Computed values

r2SCAN predicts that HoAgSe2 in I41md has a m_e* of 0.23 m0. r2SCAN gives nabimusaite (KCa12Si4O18(SO4)2F) a m_e* of 0.56 m0. r2SCAN+rVV10 gives C12H8O4Pb in C2/c a m_e* of 1.20 m0. r2SCAN predicts that NaPbRhF6 in P42nm has a m_e* of 5.10 m0. r2SCAN gives Y2O3 in P21/m a m_e* of 1.00 m0. r2SCAN+rVV10 gives AgGaTe2 in I-42d a m_e* of 0.09 m0. r2SCAN+rVV10 predicts that Tl6BrCl5 in C2/m has a m_e* of 0.35 m0. r2SCAN gives ordered Mg2Ge0.5Si0.5 in P4/mmm a m_e* of 0.27 m0. r2SCAN+rVV10 gives SrPaCl6 in C2/m a m_e* of 8.40 m0. r2SCAN+rVV10 gives Cs3Sb2Br6Cl3 in P-3m1 a m_e* of 0.43 m0. r2SCAN+rVV10 predicts that CsK2PtO2 in Pnnm has a m_e* of 9.10 m0. r2SCAN predicts that YSi4B18C in C2/m has a m_e* of 0.59 m0.